Calculated properties

We ran GW (G₀W₀@PBEsol) on ordered In0.25Al0.75As [R3m] and found that its calculated smallest direct gap is 1.732 eV. When orthorhombic gallium sesquiselenide [Imm2] is calculated with GGA-PBEsol, the calculated smallest direct gap is 0.623 eV. As measured, Ga2Se3 (α, sphalerite, F-43m) has a smallest direct gap of 2.1 eV. We ran r2SCAN+SOC on Bi1 Ca3 H3 P2 Zn3 [R3] and found that its calculated smallest direct gap is 1.892 eV. When As1 La2 Nb1 O8 [I-4m2] (-1% biaxial strain in the (100) plane) is calculated with LAK, the calculated smallest direct gap is 5.045 eV. We ran M08-HX on the indium gallium aluminum arsenide In4GaAl3As8 [P-4m2] (on the lattice of In4GaAl3Sb8) and found that its calculated smallest direct gap is 1.683 eV. We ran M08-HX on the vanadium ruthenium arsenide VRuAs [F-43m] and found that its calculated smallest direct gap is 4.241 eV. When the scandium zinc tin oxide Sc2ZnSnO6 [R3] is calculated with DFT-LDA, the calculated smallest direct gap is 3.091 eV. We ran r2SCANh on CdZn5S3Se3 [P3m1] and found that its calculated smallest direct gap is 2.361 eV. When Cl6 N1 S2 Sb1 [Immm] (at 1.5 GPa) is calculated with r2SCAN+D3(BJ), the calculated smallest direct gap is 1.665 eV. We ran HSE12s on GeS2 [Fdd2] (-0.8% uniaxial strain along [010]) and found that its calculated smallest direct gap is 3.708 eV, its energy relative to the unstrained cell is 0.321 meV/atom and its uniaxial stress, positive in tension is -0.452 GPa. We ran GW (G₀W₀@r2SCAN) on Al1 B1 P2 [Pmn2_1] (+1.6% uniaxial strain along [001]) and found that its calculated smallest direct gap is 1.616 eV. We ran AM05+U on Cd2 Hg2 Mg1 S6 Zn1 [Cm] (-2% biaxial strain in the (001) plane) and found that its calculated smallest direct gap is 0.872 eV. We ran HSE12s on Al1 C1 N1 Si1 [P3m1] (+3% biaxial strain in the (11-20) plane) and found that its calculated smallest direct gap is 4.732 eV. We ran GW (G₀W₀@r2SCAN) on the indium gallium aluminum antimonide InGaAl2Sb4 [P-42m] and found that its calculated smallest direct gap is 1.179 eV. When F1 H3 K2 Mg1 [Immm] (at 4.5 GPa) is calculated with r²SCAN, the calculated smallest direct gap is 4.704 eV. When Ca1 Cu2 Ge1 Te4 [I-42m] (-1.6% biaxial strain in the (100) plane) is calculated with HSE, the calculated smallest direct gap is 1.671 eV, the energy relative to the unstrained cell is 1.788 meV/atom and the mean in-plane stress, positive in tension is -0.584 GPa. We ran GGA-PBEsol on zinc aluminum selenide (ZnAl2Se4) [I-42m] (+2% biaxial strain in the (110) plane) and found that its calculated smallest direct gap is 1.767 eV. When unstrained ZnAl2Se4 (I-4) is measured, the band gap is 3.68 eV (single crystal, 10 K, direct, from A exciton series limit, E||c, excitonic reflection spectra). When the strontium calcium silver phosphide SrCaAgP [F-43m] is calculated with r²SCAN, the calculated smallest direct gap is 0.543 eV. We ran DFT-LDA on the calcium tin telluride Ca2SnTe3 [Immm] (+1% uniaxial strain along [010]) and found that its calculated smallest direct gap is 1.227 eV. We ran r2SCAN0 on Ga2 S1 Se1 Te2 Zn1 [P1] (+0.8% biaxial strain in the (100) plane) and found that its calculated smallest direct gap is 2.684 eV. When the copper gallium iodide CuGaI4 [I-4] (on the lattice of CuAlI4) is calculated with TPSSh, the calculated smallest direct gap is 2.631 eV. When As2 Be1 P2 Sn2 Zn1 [P1] is calculated with AM05, the calculated smallest direct gap is 0.792 eV. We ran HSEsol on germanium carbide (GeC) [P-6m2] and found that its calculated smallest direct gap is 2.299 eV. We ran GGA-PBEsol on delafossite YCuO2 [R-3m] (+2% uniaxial strain along [11-20], other dimensions held) and found that its calculated smallest direct gap is 2.628 eV.